First-principles data

1. Cr₂Co₃Zn [P4/mmm]: r²SCAN mean imaginary part of the interband dielectric function from 800 to 2500 nm 35
2. SrZn₄Sn₃ [P4/mmm]: r²SCAN mean imaginary part of the interband dielectric function from 800 to 2500 nm 37